Calculated properties

| Compound | Symmetry | Case | Functional | Result |
|---|---|---|---|---|
| Sc₃Ru₃BP₂ | P6̄2m, hexagonal | substitutional Cu on the Ru site, 16.7% Cu-doped | HSE | density of states within about 0.4 eV of the Fermi level 0.213 states/eV per atom |
| CaPt₂O₄ | P4₂/mmc, tetragonal | - | r²SCAN | density of states within about 0.4 eV of the Fermi level 0.606 states/eV per atom |
| (1 0 0) SrAs surface | Immm, orthorhombic | d_slab = 11.4 Å | HISS | electron affinity 2.71 eV |
| Sc₈FeCu₂ | C2/m, monoclinic | neutral interstitial Sc, 33-atom simulation cell | GGA-PBEsol | density of states within about 0.4 eV of the Fermi level 0.883 states/eV per atom |